Simulation summary

* MoTaSTe3 in P3m1: PBE+D3(BJ) (remark: doubtful) density of electronic states g(E) within roughly 0.4 eV on either side of the Fermi level 0.496 states/eV per atom
* fluorite-type Al2Cu in Fm-3m: PW91 density of electronic states g(E) within roughly 0.4 eV on either side of the Fermi level 0.297 states/eV per atom
* α-Sr2VO4: r²SCAN density of electronic states g(E) within roughly 0.2 eV on either side of the Fermi level 0.284 states/eV per atom, spin polarization near the Fermi level 94.71 %, max. atomic spin moment m_s 0.784 μB
* Na2LiSbO4 in P-6m2: GGA-PBEsol unit-cell edge length a 3.611 angstrom, c 9.247 angstrom, ρ 3.796 g/cc, average nearest-neighbor distance ⟨d_NN⟩ 2.069 angstrom, minimum atomic pair distance r_min 1.865 angstrom
* TaW2Mo in Cmm2: PET-OMAD-S (machine-learned potential) cell volume per atom 16.0 Å3/atom
* TiNbSi4(1 1 0) surface in F222, d_slab = 8.3 Å: r2SCAN+SOC WF 4.22 eV
* WMo2S6 in Cm, 2D sheet, 1L: HSE06@PBE calculated band-gap energy 2.38 eV
* TaGa3, (100)-cut slab, about 10 Å thick, with cadmium in place of the outermost gallium: GGA-PBE WF 4.30 eV
* rock-salt LiH, nickel on the lithium site (Ni_Li), with 3.7% nickel: r²SCAN average of the 6 shortest interatomic distances from the doping site 1.803 angstrom, volumetric strain based on volume per atom -1.383 %
* NiSi in Pmmn: DFT-LDA calculated band-gap energy 0.00 eV [lab value: NiSi (Pnma): band gap = 0 eV (metallic, no gap)]
* AlP(0001) surface in R-3m, d_slab = 6.6 Å: GGA-PBEsol EA 4.14 eV
* Sn3Si2CGe4 in Imm2: GGA-PBE calculated band-gap energy 0.00 eV